PBEsol run on perovskite (SrTiO3)_4 cell with 2 H inserted interstitially and 1 of the Sr sites left empty, most stable of the configurations tested, unstressed, monoclinic Cm (remark: not checked against measurements) finished: lowest Γ-point optical phonon frequency (21-atom cell, no LO-TO splitting) = 68 1/cm, max. optical phonon freq. at Γ (21-atom cell, no NAC) = 3613 1/cm
PBEsol run on rock-salt MgO with 4 Be for Mg in 16 formula units, lowest arrangement found, stress-free, space group Pmn21 (remark: not checked against measurements) finished: lowest Γ-point optical phonon frequency (32-atom cell, no LO-TO splitting) = 182 1/cm, max. optical phonon freq. at Γ (32-atom cell, no NAC) = 906 1/cm
PBEsol run on rock-salt MgO with 2 Be for Mg in 16 formula units, lowest arrangement found, stress-free, space group Cc (remark: not checked against measurements) finished: lowest Γ-point optical phonon frequency (32-atom cell, no LO-TO splitting) = 183 1/cm, max. optical phonon freq. at Γ (32-atom cell, no NAC) = 854 1/cm
PBEsol run on anatase-phase TiO2 with 1 Sr substituted for Ti and 1 O atom removed in a cell of 16 formula units, min-energy config. found, stress = 0, SG Pm (remark: not checked against measurements) finished: lowest Γ-point optical phonon frequency (47-atom cell, no LO-TO splitting) = 33 1/cm, max. optical phonon freq. at Γ (47-atom cell, no NAC) = 907 1/cm
PBEsol run on anatase TiO2 with 1 Hf for Ti in 8 formula units, stress-free, space group P-42m (remark: not checked against measurements) finished: lowest Γ-point optical phonon frequency (24-atom cell, no LO-TO splitting) = 57 1/cm, max. optical phonon freq. at Γ (24-atom cell, no NAC) = 844 1/cm
PBEsol run on CaHfO3 in its perovskite form, film orientation: (111), biaxial strain: +2%, SG: P21/c (remark: not checked against measurements) finished: lowest Γ-point optical phonon frequency (20-atom cell, no LO-TO splitting) = 81 1/cm, max. optical phonon freq. at Γ (20-atom cell, no NAC) = 777 1/cm
PBEsol run on perovskite BaZrO3, (110) film at +2% biaxial strain, space group Ibam (remark: not checked against measurements) finished: lowest Γ-point optical phonon frequency (20-atom cell, no LO-TO splitting) = 36 1/cm, max. optical phonon freq. at Γ (20-atom cell, no NAC) = 760 1/cm
PBEsol run on rutile-type TiO2 with 1 Al on the Ti sublattice and 1 F on the O sublattice per 8-formula-unit cell, most energetically favorable configuration examined, (101) film epitaxially constrained to the IrO2 lattice, symmetry P1 (remark: not checked against measurements; for one orientation of the dopants) finished: lowest Γ-point optical phonon frequency (24-atom cell, no LO-TO splitting) = 68 1/cm, max. optical phonon freq. at Γ (24-atom cell, no NAC) = 818 1/cm
PBEsol run on anatase TiO2 supercell of 16 formula units with 2 Ga and 1 Mo substituting for Ti, lowest-energy config. found, stress = 0, SG P-4m2 (remark: not checked against measurements) finished: lowest Γ-point optical phonon frequency (48-atom cell, no LO-TO splitting) = 65 1/cm, max. optical phonon freq. at Γ (48-atom cell, no NAC) = 823 1/cm
PBEsol run on MgO:Be (rock salt, 1 Be_Mg in 16 f.u.), pseudomorphic (001) layer, biaxial strain ε_∥ = +2%, sp. gr. Cm (remark: not checked against measurements) finished: lowest Γ-point optical phonon frequency (32-atom cell, no LO-TO splitting) = 177 1/cm, max. optical phonon freq. at Γ (32-atom cell, no NAC) = 700 1/cm
PBEsol run on anatase TiO2 supercell of 8 formula units with 2 In and 1 Mo substituting for Ti, stress-free P1 structure, lowest-energy arrangement identified (remark: not checked against measurements) finished: lowest Γ-point optical phonon frequency (24-atom cell, no LO-TO splitting) = 45 1/cm, max. optical phonon freq. at Γ (24-atom cell, no NAC) = 888 1/cm
PBEsol run on rutile modification of TiO2, fully strained epitaxial (101) film on MoO2, P1 phase (remark: not checked against measurements) finished: lowest Γ-point optical phonon frequency (24-atom cell, no LO-TO splitting) = 50 1/cm, max. optical phonon freq. at Γ (24-atom cell, no NAC) = 763 1/cm
PBEsol run on rutile-structured TiO2 with 2 aluminum substituted for titanium and 1 missing oxygen atom per 8 formula units, most stable configuration found, (001)-oriented film, 0% in-plane biaxial strain, Cm symmetry (remark: not checked against measurements) finished: lowest Γ-point optical phonon frequency (23-atom cell, no LO-TO splitting) = 93 1/cm, max. optical phonon freq. at Γ (23-atom cell, no NAC) = 851 1/cm
PBEsol run on rutile-type TiO2 with 1 Al on the Ti sublattice and 1 Cl on the O sublattice per 16-formula-unit cell, most stable of the configurations tested, unstressed, monoclinic Cm (remark: not checked against measurements; the rutile cell can't hold a distortion that may lower it) finished: lowest Γ-point optical phonon frequency (48-atom cell, no LO-TO splitting) = 44 1/cm, max. optical phonon freq. at Γ (48-atom cell, no NAC) = 849 1/cm
PBEsol run on coherent periodic TiO2/ZrO2 multilayer in the anatase structure with (001)-oriented layers, alternating 2 and 2 cation layers, stress-free, space group P21/m (remark: not checked against measurements) finished: lowest Γ-point optical phonon frequency (24-atom cell, no LO-TO splitting) = 50 1/cm, max. optical phonon freq. at Γ (24-atom cell, no NAC) = 804 1/cm
PBEsol run on anatase TiO2 supercell of 8 formula units with 1 In and 1 Sb substituting for Ti, stress-free P1 structure, lowest-energy arrangement identified (remark: not checked against measurements) finished: lowest Γ-point optical phonon frequency (24-atom cell, no LO-TO splitting) = 46 1/cm, max. optical phonon freq. at Γ (24-atom cell, no NAC) = 812 1/cm
PBEsol run on rutile TiO2 with 2 O replaced by N, plus 1 O vacancy, per 16 formula units, most stable of the configurations tested, unstressed, monoclinic Cm (remark: not checked against measurements) finished: lowest Γ-point optical phonon frequency (47-atom cell, no LO-TO splitting) = 54 1/cm, max. optical phonon freq. at Γ (47-atom cell, no NAC) = 933 1/cm
PBEsol run on SrTiO3 in its perovskite form, (111)-oriented film under +3% biaxial strain, space group Cc (remark: not checked against measurements) finished: lowest Γ-point optical phonon frequency (20-atom cell, no LO-TO splitting) = 47 1/cm, max. optical phonon freq. at Γ (20-atom cell, no NAC) = 790 1/cm
PBEsol run on Ruddlesden-Popper form of Sr4Ti3O10, (001) film clamped to the lattice of SrRuO3, space group Cmc21 (remark: not checked against measurements; its symmetry isn't settled; a negative frequency is imaginary) finished: lowest Γ-point optical phonon frequency (34-atom cell, no LO-TO splitting) = -3 1/cm, max. optical phonon freq. at Γ (34-atom cell, no NAC) = 811 1/cm
PBEsol run on Zr-doped rutile TiO2 (2 Zr replacing Ti in 8 formula units), single SQS, zero stress, space group P1 (remark: not checked against measurements) finished: lowest Γ-point optical phonon frequency (24-atom cell, no LO-TO splitting) = 48 1/cm, max. optical phonon freq. at Γ (24-atom cell, no NAC) = 800 1/cm
PBEsol run on Sn-substituted anatase TiO2 (1 Sn on Ti sites per 8 formula units), pseudomorphic (101) layer, biaxial strain ε_∥ = +2%, sp. gr. Cm (remark: not checked against measurements) finished: lowest Γ-point optical phonon frequency (24-atom cell, no LO-TO splitting) = 41 1/cm, max. optical phonon freq. at Γ (24-atom cell, no NAC) = 784 1/cm
PBEsol run on SrTiO3–LaAlO3 perovskite superlattice with (110) orientation, alternating 2 and 2 cation layers, stress-free, space group P2/m (remark: not checked against measurements) finished: lowest Γ-point optical phonon frequency (40-atom cell, no LO-TO splitting) = 38 1/cm, max. optical phonon freq. at Γ (40-atom cell, no NAC) = 823 1/cm
PBEsol run on CaTiO3 in its perovskite form, (001) thin film commensurately strained to LaNiO3, film space group P21/m (remark: not checked against measurements; its symmetry isn't settled) finished: lowest Γ-point optical phonon frequency (20-atom cell, no LO-TO splitting) = 20 1/cm, max. optical phonon freq. at Γ (20-atom cell, no NAC) = 799 1/cm
PBEsol run on coherent periodic TiO2/SiO2 multilayer in the anatase structure with (001)-oriented layers, C2 phase, 3/1 stacking of cation planes, no applied stress (remark: not checked against measurements) finished: lowest Γ-point optical phonon frequency (24-atom cell, no LO-TO splitting) = 96 1/cm, max. optical phonon freq. at Γ (24-atom cell, no NAC) = 842 1/cm
PBEsol run on perovskite-type SrTiO3 in which zinc replaces 1 of the strontium atoms in 4 formula units, stress-free, space group Pm (remark: not checked against measurements) finished: lowest Γ-point optical phonon frequency (20-atom cell, no LO-TO splitting) = 89 1/cm, max. optical phonon freq. at Γ (20-atom cell, no NAC) = 802 1/cm
PBEsol run on GdScO3 in its perovskite form, film orientation: (001), biaxial strain: +2%, SG: P21/m (remark: not checked against measurements) finished: lowest Γ-point optical phonon frequency (20-atom cell, no LO-TO splitting) = 79 1/cm, max. optical phonon freq. at Γ (20-atom cell, no NAC) = 647 1/cm
PBEsol run on perovskite-type SrTiO3 in which carbon replaces 1 of the titanium atoms in 4 formula units, P1, fully optimized at zero pressure (remark: not checked against measurements) finished: lowest Γ-point optical phonon frequency (20-atom cell, no LO-TO splitting) = 58 1/cm, max. optical phonon freq. at Γ (20-atom cell, no NAC) = 1415 1/cm
PBEsol run on TiO2:W (anatase, 2 W in place of Ti plus 1 vacant Ti site per 8 f.u.), stress-free P2 structure, lowest-energy arrangement identified (remark: not checked against measurements) finished: lowest Γ-point optical phonon frequency (23-atom cell, no LO-TO splitting) = 64 1/cm, max. optical phonon freq. at Γ (23-atom cell, no NAC) = 967 1/cm
PBEsol run on Ruddlesden-Popper form of Sr2ZrO4, space group P42/ncm, zero stress (remark: not checked against measurements) finished: lowest Γ-point optical phonon frequency (28-atom cell, no LO-TO splitting) = 33 1/cm, max. optical phonon freq. at Γ (28-atom cell, no NAC) = 782 1/cm
PBEsol run on rocksalt-structured SrO/BaO superlattice with (001) interfaces, alternating 2 and 2 cation layers, stress-free, space group P4/nmm (remark: not checked against measurements) finished: lowest Γ-point optical phonon frequency (16-atom cell, no LO-TO splitting) = 60 1/cm, max. optical phonon freq. at Γ (16-atom cell, no NAC) = 395 1/cm
PBEsol run on SrSnO3 in its perovskite form, film orientation: (001), biaxial strain: -3%, SG: I4/mcm (remark: not checked against measurements; its symmetry isn't settled) finished: lowest Γ-point optical phonon frequency (20-atom cell, no LO-TO splitting) = 24 1/cm, max. optical phonon freq. at Γ (20-atom cell, no NAC) = 763 1/cm
PBEsol run on rutile-structured TiO2 with 2 gallium substituted for titanium and 1 missing oxygen atom per 8 formula units, most energetically favorable configuration examined, (110) film epitaxially constrained to the RuO2 lattice, symmetry P1 (remark: not checked against measurements; for one orientation of the dopants) finished: lowest Γ-point optical phonon frequency (23-atom cell, no LO-TO splitting) = 75 1/cm, max. optical phonon freq. at Γ (23-atom cell, no NAC) = 820 1/cm